DFT results

With r2SCAN, we obtain for the (10$\bar{1}$0) surface plane of Co$_3$Ni$_3$W$_2$ [R32] (3.9 Å thick film) an electronic density of states near the Fermi level (within about 0.2 eV) of 0.823 states/eV per atom, a spin polarisation near the Fermi level of -19.54 % and a largest single-site spin moment (m$_{max}$) of 1.844 μB.
With SCAN+rVV10, we obtain for Ag$_2$AuS$_2$ [I4/mmm] an electronic density of states near the Fermi level (within about 0.2 eV) of 0.204 states/eV per atom.
With MS1, we obtain for Ti4C [R-3m] an electronic density of states near the Fermi level (within about 0.2 eV) of 0.990 states/eV per atom.
With HISS, we obtain for GaPt$_4$Zn$_3$ [I4/mmm] an electronic density of states near the Fermi level (within about 0.2 eV) of 0.161 states/eV per atom.
Calculations on ordered Hf$_{0.5}$Ti$_{1.5}$CN [R3m] with HSE06 yield an electronic density of states near the Fermi level (within about 0.2 eV) of 0.255 states/eV per atom.
With HISS, we obtain for the (1 1 0) surface plane of Cu$_4$MnSc$_5$ [P4/mmm] (9.0 Å thick film) an electronic density of states near the Fermi level (within about 0.2 eV) of 0.561 states/eV per atom, a spin polarisation near the Fermi level of -12.76 % and a largest single-site spin moment (m$_{max}$) of 3.914 μB.
Calculations on the (10$\bar{1}$0) surface plane of CuRh$_4$Sc$_3$ [R$\bar{3}$m] (3.8 Å thick film) with HSE06 yield an electronic density of states near the Fermi level (within about 0.2 eV) of 0.359 states/eV per atom.
Calculations on the (1 0 0) surface plane of AuBa [Pnma] (4.1 Å thick film) with rMS-RPBEl (remark: doubtful) yield an electronic density of states near the Fermi level (within about 0.2 eV) of 1.450 states/eV per atom.
Calculations on the (1 1 0) surface plane of Ag$_4$Al$_3$Cu [P2/m] (12.3 Å thick film) with HSEsol yield an electronic density of states near the Fermi level (within about 0.2 eV) of 0.246 states/eV per atom.
With r2SCAN+SOC, we obtain for the (10$\bar{1}$0) surface plane of Ga$_3$PdRh$_2$Sc$_3$ [P$\bar{6}$2m] (6.2 Å thick film) (remark: doubtful) an electronic density of states near the Fermi level (within about 0.2 eV) of 0.649 states/eV per atom.
With r2SCAN, we obtain for the (0 0 1) surface plane of NaCl-type plutonium monoantimonide (9.2 Å thick film) an electronic density of states near the Fermi level (within about 0.2 eV) of 0.604 states/eV per atom, a spin polarisation near the Fermi level of 92.81 % and a largest single-site spin moment (m$_{max}$) of 5.108 μB.
Calculations on the (10$\bar{1}$0) surface plane of NiSiTi [P$\bar{6}$2m] (15.7 Å thick film) with PBEsol yield an electronic density of states near the Fermi level (within about 0.2 eV) of 0.781 states/eV per atom.
Calculations on a slab cut parallel to the (001) plane of Au$_2$Ni$_4$Si$_7$ (thickness ≈ 8 Å, Co substituted for the outermost Ni) with r2SCAN yield an electronic density of states near the Fermi level (within about 0.2 eV) of 0.562 states/eV per atom.
With PBEsol+SOC, we obtain for AlCoU [P$\bar{6}$2m] (remark: doubtful: the run may have ended in a false, metastable or unconverged electronic or spin state) an electronic density of states near the Fermi level (within about 0.2 eV) of 1.888 states/eV per atom and a largest single-site spin moment (m$_{max}$) of 0.004 μB.
With r2SCAN, we obtain for the (010) surface of Fe2HfSi2 [Pbcm] (3.5 Å film) (remark: doubtful) an electronic density of states near the Fermi level (within about 0.2 eV) of 0.549 states/eV per atom, a spin polarisation near the Fermi level of -3.06 % and a largest single-site spin moment (m$_{max}$) of 2.368 μB.
Calculations on the (1 1 0) surface plane of CoCuNi [P4mm] (3.5 Å thick film) with HSE06 yield an electronic density of states near the Fermi level (within about 0.2 eV) of 0.148 states/eV per atom, a spin polarisation near the Fermi level of 44.30 % and a largest single-site spin moment (m$_{max}$) of 2.310 μB.
With r2SCAN, we obtain for the (100) surface of RuFeIr3 [C2/m] (9.7 Å film) (remark: doubtful) an electronic density of states near the Fermi level (within about 0.2 eV) of 1.052 states/eV per atom, a spin polarisation near the Fermi level of -8.24 % and a largest single-site spin moment (m$_{max}$) of 3.040 μB.
Calculations on a slab cut parallel to the (110) plane of In$_2$MgSr$_3$ (thickness ≈ 9 Å, Al substituted for the outermost In) with r2SCAN (remark: doubtful) yield an electronic density of states near the Fermi level (within about 0.2 eV) of 0.832 states/eV per atom.
Calculations on the (11-20) surface of IrB [P-6m2] (7.5 Å film) with SOGGA yield an electronic density of states near the Fermi level (within about 0.2 eV) of 0.478 states/eV per atom.
Calculations on Au$_4$NiY$_5$ [P4/mmm] with HISS yield an electronic density of states near the Fermi level (within about 0.2 eV) of 0.484 states/eV per atom.
Calculations on the (1 1 0) surface plane of CuGa$_4$Y$_5$ [P4/mmm] (9.8 Å thick film) with r2SCAN yield an electronic density of states near the Fermi level (within about 0.2 eV) of 0.593 states/eV per atom.
With PBEsol, we obtain for the (1 0 1) surface plane of CHf$_2$N [I4$_1$/amd] (8.1 Å thick film) an electronic density of states near the Fermi level (within about 0.2 eV) of 0.184 states/eV per atom.
With PBEsol, we obtain for a slab cut parallel to the (001) plane of Ba$_3$CuPd$_3$ (about 15 Å thick, orientation given in the ordered crystal's axes, with platinum in place of the outermost palladium) an electronic density of states near the Fermi level (within about 0.2 eV) of 0.316 states/eV per atom.
With r2SCAN+D3(BJ)-ATM, we obtain for the (11$\bar{2}$0) surface plane of corundum-type vanadium sesquioxide (4.8 Å thick film) an electronic density of states near the Fermi level (within about 0.2 eV) of 0.256 states/eV per atom, a spin polarisation near the Fermi level of 100 % and a largest single-site spin moment (m$_{max}$) of 1.910 μB.
Calculations on the (0 1 0) surface plane of Ge$_4$Ti$_3$Zr$_2$ [P2$_1$/c] (3.4 Å thick film) with HSE06 yield an electronic density of states near the Fermi level (within about 0.2 eV) of 0.619 states/eV per atom.
With PBEsol, we obtain for the (10$\bar{1}$0) surface plane of BaLa$_2$Se$_3$ [P$\bar{3}$m1] (7.5 Å thick film) an electronic density of states near the Fermi level (within about 0.2 eV) of 1.071 states/eV per atom.
Calculations on a slab cut parallel to the (110) plane of Au$_2$NiZn (thickness ≈ 8 Å, Pd substituted for the outermost Au) with r2SCAN (remark: doubtful) yield an electronic density of states near the Fermi level (within about 0.2 eV) of 0.551 states/eV per atom.
With HSE06, we obtain for the (11$\bar{2}$0) surface plane of AlMg$_2$Pd$_4$Y [R$\bar{3}$m] (6.8 Å thick film) an electronic density of states near the Fermi level (within about 0.2 eV) of 0.350 states/eV per atom.
With rVV10, we obtain for the (0 0 1) surface plane of Pd$_4$Te [P$\bar{4}$2$_1$c] (11.5 Å thick film) an electronic density of states near the Fermi level (within about 0.2 eV) of 0.678 states/eV per atom.
With LDA, we obtain for the (11$\bar{2}$0) surface plane of Au$_2$Ge$_2$MgSr [P$\bar{3}$m1] (6.6 Å thick film) an electronic density of states near the Fermi level (within about 0.2 eV) of 0.507 states/eV per atom.
With r2SCAN, we obtain for the (0001) surface plane of Al$_4$CoIr$_2$ [R$\bar{3}$m] (19.9 Å thick film) an electronic density of states near the Fermi level (within about 0.2 eV) of 0.502 states/eV per atom.
With r2SCAN+rVV10, we obtain for the (1 0 0) surface plane of CoTi [Pnma] (13.0 Å thick film) an electronic density of states near the Fermi level (within about 0.2 eV) of 0.787 states/eV per atom.